Calculated properties

HSE06 on r²SCAN+rVV10 geometries run on slab model of the tetragonal HfO2 (112) surface (P42/nmc, free-standing, 8 cation layers), indexing cell 3.6 × 3.6 × 5.2 Å, biaxial strain: -1.5%, adsorbates: none (remark: not checked against measurements; it may have no barrier to the lower form; only metastable; the k-mesh can miss a band edge) finished: electron affinity (from the bulk band edge, mean of both faces) = 1.77 eV
r²SCAN+rVV10 run on unsupported (001) nanosheet comprising 3 cationic layers of m-ZrO2 (P21/c), bare surfaces (remark: not checked against measurements; it may have no barrier to the lower form; only metastable; the k-mesh can miss a band edge) finished: electron affinity (from the bulk band edge, face with the higher vacuum level) = 3.53 eV, electron affinity (from the bulk band edge, face with the lower vacuum level) = 3.30 eV
r²SCAN+rVV10 run on slab model of the orthorhombic Pca21 Hf0.5Zr0.5O2 (001) surface (free-standing, 6 cation layers), polar c axis, alternating Hf and Zr planes, 2 NH3 adsorbed on each surface per 26 Å² cell, surfaces labeled by the as-cut polarization (remark: not checked against measurements; the lowest empty level may be a vacuum state; the film left that phase as it relaxed, and what it became depends on the search; sensitive to the arrangement of H; the k-mesh can miss a band edge) finished: electron affinity (polarization's positive face) = 0.44 eV, electron affinity (polarization's negative face) = 1.61 eV, calculated band gap (counting any surface states) = 3.4 eV
one-shot HSE06 on r²SCAN+rVV10 orbitals and geometries run on freestanding TiO2 thin film with (100) surfaces and 5 cation layers derived from the orthorhombic α-PbO2-type structure (Pbcn), indices based on a 4.5 × 5.5 × 4.9 Å unit cell, bare surfaces (remark: not checked against measurements; one-shot gaps come out too wide in this compound; the k-mesh can miss a band edge) finished: electron affinity (from the bulk band edge, mean of both faces) = 4.27 eV